formula & system & theory & shortest C–H bond length [Å] & distance from C to its farthest bonded H neighbor [Å] & carbon–carbon bond length [Å] & perpendicular height above the outermost heavy atom of the adsorbate-free substrate [Å] \\
\hline
bare Cu(111) & C atom (bonded to 3 H and C; one of 6 alike) of intact adsorbed 2,2,6,6-tetramethyl-3,5-heptanedione (enol), coverage 0.67 per nm² & r2SCAN+rVV10 & 1.09 & 1.10 & 1.54 & 3.5 \\